Calculated properties

Calculations on GeIr2Se2S (Pc) with r²SCAN+rVV10, harmonic yield a top of the phonon spectrum by r2SCAN of 367 cm⁻¹, a most imaginary phonon (negative, or 0 if there is none) by r2SCAN of 0 cm⁻¹, a lowest optical phonon at Γ (negative if imaginary) by r2SCAN of 118 cm⁻¹, a mean frequency of Ge's vibrations by r2SCAN of 218 cm⁻¹, a root-mean-square displacement of Ge along one axis at 0 K by r2SCAN of 0.0346 Å and a mean force constant of Ge by r2SCAN of 219 N/m. Calculations on barium gold antimonide (BaAuSb) (P63/mmc) with r²SCAN+rVV10, harmonic yield a top of the phonon spectrum by r2SCAN of 163 cm⁻¹, a most imaginary phonon (negative, or 0 if there is none) by r2SCAN of 0 cm⁻¹, a lowest optical phonon at Γ (negative if imaginary) by r2SCAN of 47 cm⁻¹, a mean frequency of Sb's vibrations by r2SCAN of 111 cm⁻¹, a root-mean-square displacement of Sb along one axis at 0 K by r2SCAN of 0.0395 Å and a mean force constant of Sb by r2SCAN of 102 N/m. Calculations on potassium gold telluride (KAuTe) (P63/mmc) with r²SCAN+rVV10, harmonic yield a top of the phonon spectrum by r2SCAN of 168 cm⁻¹, a most imaginary phonon (negative, or 0 if there is none) by r2SCAN of 0 cm⁻¹, a lowest optical phonon at Γ (negative if imaginary) by r2SCAN of 33 cm⁻¹, a mean frequency of Te's vibrations by r2SCAN of 102 cm⁻¹, a root-mean-square displacement of Te along one axis at 0 K by r2SCAN of 0.0425 Å and a mean force constant of Te by r2SCAN of 96 N/m. With r²SCAN+rVV10, harmonic, we obtain for rubidium gold telluride (RbAuTe) (P63/mmc) a top of the phonon spectrum by r2SCAN of 160 cm⁻¹, a most imaginary phonon (negative, or 0 if there is none) by r2SCAN of 0 cm⁻¹, a lowest optical phonon at Γ (negative if imaginary) by r2SCAN of 32 cm⁻¹, a mean frequency of Te's vibrations by r2SCAN of 102 cm⁻¹, a root-mean-square displacement of Te along one axis at 0 K by r2SCAN of 0.0422 Å and a mean force constant of Te by r2SCAN of 93 N/m.